{"formula": "cyclo[CCCHCHCHCH](ads) on Pt(111)", "xc": "rev-vdW-DF2", "nearest-neighbour C_ads–Pt_surf distance [Å]": 2.01, "length of the longest C-C bond within the adsorbed species [Å]": 1.42}